r²SCAN predicts that AgScS2(100) [#141] has a specific surface energy of 0.44 J/m2.
r²SCAN+rVV10 predicts that MgCd2Sb6(110) [#98] has a VBM depth below vacuum of 4.68 eV.
r²SCAN predicts that YTaRu4Sn2 [#166] has a crystallographic density D_x of 11.30 g/cm³, an atomisation energy per atom of 5.95 eV/atom and a density of states at the Fermi energy of 0.03 per eV per atom.
r²SCAN gives Sc2HfB4N(01-15) [#166] a specific surface energy of 2.68 J/m2.
r²SCAN gives the (010) surface of TlBaYSi3O9 [P-1] a VBM depth below vacuum of 6.25 eV.
HSE06 predicts that BaTiF6 [#166] has a calculated E_g of 6.71 eV.
Meep, on r²SCAN predicts that Ta2Mn3Si [#194] has an image contrast of the mask's dense lines of 93.6 % and a mask's best-focus shift between two pitches of 7.4 nm.
GW (G0W0 from r²SCAN) predicts that TlNbO2F2 [#7] (start: r²SCAN) has a calculated E_g of 4.70 eV.